a single Al adatom on Cu(111) under 1.5% of biaxial compression by transition-state theory on PBEsol with r2SCAN+rVV10's prefactor (remark: not checked against measurements; only a scale, as the barrier is under 3 kT) → single-path hopping rate in the most favorable direction at 25 °C 4.3e+11 s⁻¹, single-path hopping rate in the most favorable direction at 100 °C 6.1e+11 s⁻¹, single-path hopping rate in the most favorable direction at 250 °C 9.2e+11 s⁻¹, single-path hopping rate in the most favorable direction at 400 °C 1.2e+12 s⁻¹